Simulation summary

| Compound | Space group | Case | Functional | Remark | Result |
|---|---|---|---|---|---|
| Hf<sub>2</sub>SnSiO<sub>8</sub> | Pmmm, No. 47 | - | PBEsol | - | hole mass (harmonic mean over directions) 2.067 m_e |
| CaYScTe<sub>2</sub>Se<sub>2</sub> | P2/m, No. 10 | - | optB88-vdW | - | hole mass (harmonic mean over directions) 0.290 m_e |
| Zr<sub>3</sub>N<sub>4</sub> | Fd-3m, No. 227 | - | LDA | - | hole mass (harmonic mean over directions) 0.632 m_e |
| Y<sub>2</sub>AsPO<sub>8</sub> | I-42d, No. 122 | - | LDA+U | doubtful | hole mass (harmonic mean over directions) 3.247 m_e |
| ordered Sr<sub>0.5</sub>Ca<sub>0.5</sub>Br<sub>2</sub> | P4/nmm, No. 129 | - | LDA | - | hole mass (harmonic mean over directions) 1.330 m_e |
| tetragonal perovskite PbTiO<sub>3</sub> | - | +0.5% biaxial strain in the (001) plane | revTPSS | - | hole mass (harmonic mean over directions) 0.465 m_e |
| Cd<sub>2</sub>GeSiO<sub>6</sub> | R3, No. 146 | - | RPBE | doubtful | hole mass (harmonic mean over directions) 2.201 m_e |
| Pb<sub>3</sub>STe<sub>2</sub> | I4/mmm, No. 139 | +1.6% biaxial strain in the (001) plane, other dimensions held | r2SCAN | - | hole mass (harmonic mean over directions) 0.161 m_e; energy relative to the unstrained cell 5.923 meV/atom; mean in-plane stress, positive in tension 1.784 GPa |